Calculated properties

Within hybrid DFT (HSE06), Ca₄Te₃O in Pm3̄m (remark: doubtful: it includes the strain energy of another functional's geometry) is found to have an excess enthalpy over a mechanical mixture of Fm3̄m CaO and Fm3̄m CaTe of 434.4 meV per atom.
Ca₄TeO₃ in Pm3̄m was studied in DFT (PBEsol) (remark: doubtful: the cell and its end members may not have kept one structure), where its excess enthalpy over a mechanical mixture of Fm3̄m CaO and Fm3̄m CaTe equals 683.6 meV per atom.